DFT results

HfZr2Se3Te3 (P3m1, #156), neutral Te vacancy (V_Te) (site 2 of 3), 36 atoms per supercell, pure elements as reference
functional: r2SCAN+D3(BJ)
formation energy: 3.17 eV

Zr2TiCu (P4/mmm), (110) surface, 6.5 Å film
functional: MS-PBEl
work function: 3.69 eV

LiLuTe2 (lithium lutetium telluride) (R-3m, #166)
functional: PET-OMAD-S (machine-learned potential)
elastic constant C44: 20.99 GPa
Poisson's ratio (Hill average): 0.272
longitudinal speed of sound in a polycrystal: 2.913 km/s
transverse speed of sound in a polycrystal: 1.631 km/s
elastic Debye temperature: 180.8 K

Nb-Ni-Al compound NbNi2Al (P63/mmc, #194), (10-10) slab, thickness t = 10.4 Å
functional: HSE
density of states within about 0.2 eV of the Fermi level: 0.625 states/eV per atom